Simulation summary

4H-silicon carbide (space group P6_3mc, No. 186), titanium–beryllium complex (Ti_Si–Be_Si), 4H polytype, charge 0, spin 1, on the hexagonal site of Si and the quasi-cubic site of Si, about Cs symmetry, nucleus: Si with 4 C at 1.87 to 1.90 Å, 1.87 Å from the atom with the most spin, mean of 2 alike by HSE06 (remark: rough, as it's sensitive to the k-mesh; the isotropic part lacks core polarization) => eigenvalue of A(²⁹Si) closest to zero 9.96 MHz, median-magnitude eigenvalue of A(²⁹Si) 13.5 MHz, largest-magnitude principal component of A(²⁹Si) 14.3 MHz